DFT results

r2SCAN+rVV10 with HSE06 band edges predicts that the point defect V$_{\mathrm{Bi}}$ in InBi$_3$Se$_6$ [No. 160] (site 3a: 0 0 0) has a (+/3-) CTL above the VBM of 0.34 eV and a (+/3-) CTL below the CBM of 0.63 eV.
HSE06 gives the point defect O$_{\mathrm{i}}$ in Sr$_2$BaO$_3$ [No. 164] (remark: further charges may be stable) a (0/2-) CTL above the VBM of 2.75 eV and a (0/2-) CTL below the CBM of 1.41 eV.
r2SCAN with HSE06 band edges gives N on S's site in Cu2MgSiS4 [Pmn21] (site 2a at 0 0.7 0.34) (remark: further charges may be stable) a (0/-) CTL above the VBM of 0.77 eV and a (0/-) CTL below the CBM of 2.30 eV.
r2SCAN+rVV10 with HSE06 band edges gives In vacancy in In7AlP8 [F-43m] (site 4a at 0 0 0) (remark: further charges may be stable) a (+/3-) CTL above the VBM of 1.22 eV and a (+/3-) CTL below the CBM of 0.48 eV.
r2SCAN with HSE06 band edges predicts that the point defect N$_{\mathrm{O}}$ in beta-Ga$_2$O$_3$ [No. 12] (Wyck. 4i, x/a = 0.5, y/b = 0, z/c = 0.76) has a (+/0) CTL above the VBM of 1.38 eV, a (+/0) CTL below the CBM of 2.80 eV, a (0/-) CTL above the VBM of 3.02 eV and a (0/-) CTL below the CBM of 1.16 eV. In the lab, Ga2O3 (β, C2/m) shows a defect level above the valence band of 0.165 eV (film, for N, acceptor).
HSE06 predicts that a nearest-neighbor Ge$_{\mathrm{La}}$–Ge$_{\mathrm{La}}$ pair in A-La$_2$O$_3$ (remark: some electrons of Ge_La–Ge_La(-4) may be the host's own; Ge_La–Ge_La(-4) may not be converged; the host may rearrange around Ge_La–Ge_La(-4)) has a (2-/4-) CTL above the VBM of 4.70 eV and a (2-/4-) CTL below the CBM of 0.61 eV.
HSE06 gives a nearest-neighbor Sn$_{\mathrm{C}}$–Sn$_{\mathrm{C}}$ pair in C [No. 227] (remark: Sn_C–Sn_C(0) may not be converged; Sn_C–Sn_C(-2) may not be converged) a (0/2-) CTL above the VBM of 4.57 eV and a (0/2-) CTL below the CBM of 0.74 eV.
HSE06 predicts that Sn on In's site in In3AsSe6 [P-1] (site 2i at 0.04 0.17 0.12) has a (+/0) CTL above the VBM of 1.05 eV, a (+/0) CTL below the CBM of 0.36 eV, a (0/-) CTL above the VBM of 1.07 eV and a (0/-) CTL below the CBM of 0.34 eV.
r2SCAN with HSE06 band edges gives the point defect H$_{\mathrm{i}}$ in In$_2$CuAgS$_4$ [No. 121] a (+/0) CTL above the VBM of 1.07 eV and a (+/0) CTL below the CBM of 0.01 eV.
HSE06 gives interstitial Se in Cd3Te2Se [Cc] a (2+/+) CTL above the VBM of 0.07 eV, a (2+/+) CTL below the CBM of 1.40 eV, a (+/0) CTL above the VBM of 0.31 eV and a (+/0) CTL below the CBM of 1.16 eV.
HSE06 gives the point defect Mg$_{\mathrm{i}}$ in high-pressure clinoenstatite (MgSiO$_3$) (remark: further charges may be stable) a (2+/0) CTL above the VBM of 4.28 eV and a (2+/0) CTL below the CBM of 2.36 eV.
HSE06 predicts that the point defect Si$_{\mathrm{Al}}$ in AlGaZnO$_4$ [No. 74] has a (+/0) CTL above the VBM of 5.05 eV and a (+/0) CTL below the CBM of 0.05 eV.
r2SCAN with HSE06 band edges predicts that the point defect O$_{\mathrm{i}}$ in AlGaO$_3$ [No. 33] (remark: further charges may be stable) has a (0/2-) CTL above the VBM of 3.42 eV and a (0/2-) CTL below the CBM of 1.86 eV.
PBE0 gives C on Al's site next to Cl on O's site in alpha-Al2O3 [R-3c] (remark: C_Al–Cl_O(-2) can rearrange into a lower defect; C_Al–Cl_O(-2) has rearranged away from the named sites; C_Al–Cl_O can rearrange into a lower defect) a (0/2-) CTL above the VBM of 5.73 eV.
r2SCAN+rVV10 with HSE06 band edges predicts that the point defect Li$_{\mathrm{Hg}}$ in Cd$_7$HgTe$_8$ [No. 216] has a (0/-) CTL above the VBM of 0.06 eV and a (0/-) CTL below the CBM of 1.22 eV.
r2SCAN+rVV10 with HSE06 band edges predicts that the point defect H$_{\mathrm{i}}$ in Ba$_6$Te$_3$SeS$_2$ [No. 12] has a (+/-) CTL above the VBM of 1.27 eV and a (+/-) CTL below the CBM of 1.08 eV.
HSE06 gives a nearest-neighbor P$_{\mathrm{Si}}$–C$_{\mathrm{N}}$ pair in β-Si$_3$N$_4$ [No. 176] a (2+/+) CTL above the VBM of 0.36 eV, a (2+/+) CTL below the CBM of 5.42 eV, a (+/0) CTL above the VBM of 1.02 eV, a (+/0) CTL below the CBM of 4.76 eV, a (0/2-) CTL above the VBM of 4.81 eV and a (0/2-) CTL below the CBM of 0.96 eV.
r2SCAN with HSE06 band edges gives the point defect F$_{\mathrm{O}}$ in ScBa$_2$SbO$_6$ [No. 225] a (+/-) CTL above the VBM of 3.96 eV and a (+/-) CTL below the CBM of 1.38 eV.
r2SCAN+rVV10 with HSE06 band edges gives N on Te's site in PbSnTe2 [R3m] (site 3a at 0 0 0.77) a (0/-) CTL above the VBM of 0.01 eV and a (0/-) CTL below the CBM of 0.52 eV.
DD-RSH-CAM gives the point defect V$_{\mathrm{O}}$ in Nb$_2$ZnBa$_3$O$_9$ [No. 164] (Wyck. 6i, x/a = 0.17, y/b = 0.83, z/c = 0.68) (remark: further charges may be stable) a (2+/+) CTL above the VBM of 4.30 eV, a (2+/+) CTL below the CBM of 1.07 eV, a (+/0) CTL above the VBM of 4.60 eV and a (+/0) CTL below the CBM of 0.77 eV.
r2SCAN with HSE06 band edges predicts that the point defect Ag$_{\mathrm{Ga}}$ in ZB GaAs (remark: further charges may be stable) has a (0/-) CTL above the VBM of 0.25 eV, a (0/-) CTL below the CBM of 1.10 eV, a (-/2-) CTL above the VBM of 0.63 eV and a (-/2-) CTL below the CBM of 0.72 eV. In experiments on GaAs (F-43m), the defect level above the valence band is 0.23 eV (for Ag, acceptor, substitutional, DLTS), the defect level above the valence band is 240 meV (for Ag, acceptor) and the defect level above the valence band is 0.238 eV (for Ag, acceptor, second of two levels).
DD-RSH-CAM gives the point defect Cd$_{\mathrm{Zn}}$ in ZnCd$_2$O$_3$ [No. 44] (remark: further charges may be stable) a (2+/0) CTL above the VBM of 0.05 eV and a (2+/0) CTL below the CBM of 1.73 eV.
HSE06 predicts that the point defect Cr$_{\mathrm{Ga}}$ in GaSr$_2$SiP [No. 11] has a (0/-) CTL above the VBM of 0.32 eV and a (0/-) CTL below the CBM of 0.12 eV.
HSE06 predicts that the point defect In$_{\mathrm{Cd}}$ in ZnCd$_3$O$_4$ [No. 31] (site multiplicity 4, Wyckoff letter b, coordinates 0.25, 0.33, 0.5) (remark: further charges may be stable) has a (+/0) CTL above the VBM of 1.29 eV and a (+/0) CTL below the CBM of 0.01 eV.